r²SCAN gives F-43m 3C-SiC with Mg impurities filling 6.25% of the C sites (N_Mg = 3.0×10²¹ cm⁻³) (ordered doping, neutral 3m-symmetry centers, lattice parameters constrained to those of the undoped r2SCAN crystal) (remark: not checked against measurements; another form is close in energy, and other methods may prefer it) a dopant-induced linear strain normalized to dopant density of 3.84 Å^3 and a calculated bandgap variation arising from impurity-induced lattice strain alone of 0.023 eV.